Simulation summary

Si2H6 adsorbed on a free monolayer of WSe2, coverage 0.66 per nm², intact | r²SCAN+rVV10 | shortest nonbonded distance from Si of the adsorbed species to Se of the substrate surface: 3.71 Å | maximum adsorption-induced Si–Si bond length change: 0.013 Å | maximum change in Si–H bond length upon adsorption: 0.001 Å